Computed values

We ran r²SCAN+SOC on LuScMn4C4 (F222) (+3.6% biaxial strain in the (001) plane, other dimensions held) and found that its density of states within about 0.2 eV of the Fermi level is 0.761 states/eV per atom. When ordered Mg₀.₅Zn₁.₅La (P4/mmm) is calculated with PBEsol, the density of states within about 0.2 eV of the Fermi level is 0.795 states/eV per atom. When CsRbBi₃ (Fmmm) is calculated with r²SCAN, the density of states within about 0.2 eV of the Fermi level is 0.164 states/eV per atom. When Ta₂Mo₄C₃ (C2/m) (C2/m order with 50% unlike pairs) is calculated with PBEsol, the density of states within about 0.2 eV of the Fermi level is 0.418 states/eV per atom. When Zr₃Ga₄ (Immm) (-0.5% biaxial strain in the (001) plane) is calculated with r²SCAN, the density of states within about 0.2 eV of the Fermi level is 0.411 states/eV per atom, the energy relative to the unstrained cell is 0.863 meV/atom and the mean in-plane stress, positive in tension is -1.358 GPa. We ran r²SCAN on Sn₂Pb₃Si₃ (Amm2) (+1.5% biaxial strain in the (001) plane, other dimensions held) (remark: doubtful: the k-mesh, or the interpolation on it, may be too coarse) and found that its density of states within about 0.2 eV of the Fermi level is 0.129 states/eV per atom. We ran HSE06 on Ta2Ru4NiPt (P4/mmm) and found that its density of states within about 0.2 eV of the Fermi level is 0.439 states/eV per atom. When Cu₃BiS₄ (P4̄3m) is calculated with HSE06, the density of states within about 0.2 eV of the Fermi level is 0.237 states/eV per atom. We ran r²SCAN on RuPt₃ (P4/nmm) and found that its density of states within about 0.2 eV of the Fermi level is 1.245 states/eV per atom. When Cr₂BiTe₆ (P3̄1m) is calculated with SCAN+rVV10, the density of states within about 0.2 eV of the Fermi level is 0.504 states/eV per atom, the spin polarisation near the Fermi level is 10.95 % and the largest spin moment on one atom is 3.035 μB. When MoP₂ (molybdenum diphosphide) (Cmc2₁) (+0.75% uniaxial strain along [100]) is calculated with r²SCAN, the density of states within about 0.2 eV of the Fermi level is 0.165 states/eV per atom, the energy relative to the unstrained cell is 0.706 meV/atom and the uniaxial stress, positive in tension is 2.025 GPa. When Cr₂B (dichromium boride) (I4/mcm) (at 1.5 GPa) is calculated with r²SCAN-L, the density of states within about 0.2 eV of the Fermi level is 0.827 states/eV per atom.